Simulation summary

r2SCAN predicts that the Cl_Mo-N_i pair in Mo in Im-3m (108-atom host supercell, defects separated by 2.78 Å, no host atom adjacent to both, 5 molybdenum atoms next to the nitrogen) has a shortest N-Mo distance of 1.93 Å.